Computed values

HSE06 gives GaSeF in P6$_{3}$mc, #186 a cell volume per atom of 15.9 Å^3/atom.
HSE06 predicts that Co$_{6}$RhRu$_{3}$ in P3m1, #156 (+4.5% uniaxial strain parallel to [1-100]) has a total magnetic moment per atom of 1.51 Bohr magnetons per atom.
r2SCAN predicts that Ni$_{9}$Ru$_{2}$Cr in P4/mmm, #123 has an E$_{f}$ of 0.08 eV atom⁻¹.
HSE06 gives LiCs$_{2}$NF$_{6}$ in Fm-3m, #225 (at 6 GPa) a cell volume per atom of 13.7 Å^3/atom.